LaFeGe2O7 (space group P2_1/c, No. 14); r2SCAN+U; magnetization M: 0.00 μ_B/atom
CaZn10Al2 (space group Fmmm); r2SCAN meta-GGA; magnetization M: 0.00 μ_B/atom
B27 iron monoboride; r2SCAN meta-GGA; magnetization M: 0.00 μ_B/atom [experimental value: saturation moment per atom 0.56 μB (FeB type, bulk magnetic measurements)]
PdCr2O6 (space group Pnnm); r2SCAN meta-GGA; magnetization M: 0.00 μ_B/atom
Zr5Sb4 (space group P6_3/mcm, No. 193); r2SCAN meta-GGA; magnetization M: 0.00 μ_B/atom
BaMo2TeO9 (space group P21); r2SCAN meta-GGA; magnetization M: 0.00 μ_B/atom
SrAg2MnV2O8 (space group C2/c); r2SCAN+U (remark: the magnetic order is undecided); magnetization M: 0.36 μ_B/atom
HfGeTe4 (space group Cmc2_1, No. 36); rev-vdW-DF2; magnetization M: 0.00 μ_B/atom
Rb2Na4Co2O5 (space group P4_2/mnm, No. 136); r2SCAN+rVV10; magnetization M: 0.00 μ_B/atom
C6H7O2N3 (space group P212121); r2SCAN+D4; magnetization M: 0.00 μ_B/atom
CoGa2 (space group P4/mmm, No. 123); r2SCAN+rVV10; magnetization M: 0.00 μ_B/atom
SmCu4Hg (space group F-43m, No. 216); r2SCAN meta-GGA (remark: 4f moments left out); magnetization M: 0.00 μ_B/atom